r2SCAN on HSE06 geometries predicts that the Li_i–Li_Ga pair in wurtzite GaN (space group P6_3mc, No. 186) (charge +1, spin 1, about Cs symmetry, nucleus: N with 3 Ga at 1.94 to 1.98 Å and 1 Li at 1.96 Å, with the most spin, mean of 2 alike) has a quadrupole coupling eQVzz/h of ¹⁴N of 3.19 MHz and a net spin on the atom (in its Voronoi cell) of 0.649 electrons.